r²SCAN+rVV10 gives MgAl2H8 (space group P-3m1) a hole effective mass in the ab plane of 1.4 m_e and a hole effective mass along the c axis of 2.1 m_e.

r2SCAN gives RbVO2(SO4) (space group P212121) a b-axis hole effective mass of 23 m_e, a hole effective mass along a of 40 m_e and a hole effective mass along the c axis of 46 m_e.

r2SCAN gives RbNaRuO3 (space group C2/c) an effective mass of holes at 14° to the c-axis of 1.8 m_e, a b-axis hole effective mass of 8.1 m_e and a valence-band hole effective mass at an angle of 14° to the reciprocal axis a* of 8.2 m_e.

r²SCAN+rVV10 predicts that BaCaMgBr6 (space group P-31c) has a hole effective mass in the ab plane of 14 m_e and a hole effective mass along the c axis of 1.5 m_e.